Calculations on a neutral vacant Li site in rock salt lithium bromide [Fm3̄m] (supercell size: 54 atoms, chemical potential limit: Li-rich) with PBE yield a defect formation energy of 3.98 eV.
Calculations on a neutral vacant Mg site (site 2 of 2) in Mg₃H₄O₅ [P3̄m1] (48-site supercell, all Δμ = 0 relative to the elemental phases) with SevenNet-l3i5 (machine-learned potential) (remark: doubtful: it includes the strain energy of another functional's geometry) yield a defect formation energy of 9.32 eV.